DFT (r2SCAN) predicts that a (110)-oriented surface of double perovskite Ba2YOsO6 (5.9 Å thin film) (remark: not the ground state) has a VBM depth below vacuum of 3.22 eV.
hybrid DFT (HSE06) predicts that a (010)-oriented surface of Ga2AlBAs4 [Cm] (9.6 Å thin film) has a VBM depth below vacuum of 5.41 eV.
HISS+SOC predicts that the (110) surface of Ba2Nb2O7 [C2/m] (18.6 Å film) has a VBM depth below vacuum of 7.79 eV.
DFT (r2SCAN) predicts that a (100)-oriented surface of plattnerite (PbO2) (5.0 Å thin film) has a VBM depth below vacuum of 8.05 eV.
DFT (r2SCAN) predicts that a (001)-oriented surface of B-type Y2O3 (22.5 Å thin film) has a VBM depth below vacuum of 2.55 eV.
mTASK predicts that an isolated sheet of NbS2H [R3m] (3L) (remark: doubtful) has a VBM depth below vacuum of 6.56 eV.
hybrid DFT (HSE06) gives a (010)-oriented surface of IrIn2BiO8 [Cmmm] (6.9 Å thin film) (remark: not the ground state) a VBM depth below vacuum of 7.46 eV.
DFT-PBEsol gives a (100)-oriented surface of PdTl2Br2Cl4 [I4/mmm] (10.4 Å thin film) a VBM depth below vacuum of 6.82 eV.
hybrid DFT (HSE06) predicts that a (010)-oriented surface of Cr2O3 [Immm] (3.9 Å thin film) (remark: not the ground state) has a VBM depth below vacuum of 5.98 eV.
HISS gives a (11-20)-oriented surface of Ir2BiO6 [P-31m] (5.3 Å thin film) (remark: not the ground state) a VBM depth below vacuum of 6.73 eV.
HSE12 predicts that a (111) film of Fr2PtI6 (about 13 Å thick (on the ordered crystal's own axes), with Rb for the outermost Fr) has a VBM depth below vacuum of 6.35 eV.
DFT (r2SCAN) gives the (11-20) surface of Ga4N3P [R3m] (8.3 Å film) a VBM depth below vacuum of 5.00 eV.
DFT (r2SCAN) gives a (010)-oriented surface of BaScAuTe3 [P21/m] (13.0 Å thin film) a VBM depth below vacuum of 4.79 eV.
hybrid DFT (HSE06) gives a (010)-oriented surface of Cd4ZnS5 [Imm2] (10.2 Å thin film) a VBM depth below vacuum of 6.56 eV.
DFT (LDA) gives a (0001)-oriented surface of Cr3C2 [R-3c] (6.8 Å thin film) a VBM depth below vacuum of 6.11 eV.
mBEEF gives a (11-20)-oriented surface of KScSe2 [R3m] (17.7 Å thin film) a VBM depth below vacuum of 4.72 eV.
hybrid DFT (HSE06) gives a (100)-oriented surface of Rb5H3Cl2 [C2/m] (12.5 Å thin film) a VBM depth below vacuum of 4.16 eV.
hybrid DFT (HSE06) gives a (010)-oriented surface of Mn2Ta2O7 [C2/m] (8.9 Å thin film) (remark: not the ground state) a VBM depth below vacuum of 6.58 eV.
DFT-PBEsol predicts that a (110)-oriented surface of La3AuS6 [P-1] (7.1 Å thin film) has a VBM depth below vacuum of 5.41 eV.
DFT (r2SCAN) predicts that a (11-20)-oriented surface of InZnVF6 [P312] (8.0 Å thin film) has a VBM depth below vacuum of 5.45 eV.
PBEsol+D3(BJ) predicts that a (110)-oriented surface of Hg2STe [I-42d] (8.8 Å thin film) has a VBM depth below vacuum of 5.22 eV.
DFT (r2SCAN) predicts that a (010)-oriented surface of LaAlO3 [C2/c] (9.8 Å thin film) has a VBM depth below vacuum of 5.50 eV.
DFT-PBEsol gives a (10-11)-oriented surface of MgZrO3 [R-3] (8.8 Å thin film) a VBM depth below vacuum of 6.31 eV.
hybrid DFT (HSE06) gives a (001)-oriented surface of InGaTe3 [P21/c] (11.0 Å thin film) a VBM depth below vacuum of 5.58 eV.
DFT (r2SCAN) predicts that a (11-20)-oriented surface of BaIrSbO6 [P312] (10.6 Å thin film) has a VBM depth below vacuum of 5.46 eV.
HISS predicts that a (010)-oriented surface of ScIn3S6 [P21/m] (3.8 Å thin film) has a VBM depth below vacuum of 7.54 eV.
DFT-PBEsol gives a (100)-oriented surface of CdHg2Zn2Te5 [C2] (5.0 Å thin film) a VBM depth below vacuum of 5.06 eV.
hybrid DFT (HSE06) predicts that the (010) surface of CsLiCdO2 [P-1] (5.6 Å film) has a VBM depth below vacuum of 4.29 eV.
HISS gives a (010)-oriented surface of NaO [Immm] (14.5 Å thin film) a VBM depth below vacuum of 5.44 eV.
DFT-PBEsol gives sulfur-site selenium (3-fold site) in a sheet of Sc2S3 (1 out of 21) a VBM depth below vacuum of 6.87 eV.
r2SCAN+D3(BJ)-ATM predicts that an isolated sheet of Hf4SSe6Te [Cm] (2L) has a VBM depth below vacuum of 5.46 eV.
DFT-PBEsol predicts that a (100)-oriented surface of In2Ga2S3Se3 [C2] (9.5 Å thin film) has a VBM depth below vacuum of 5.79 eV.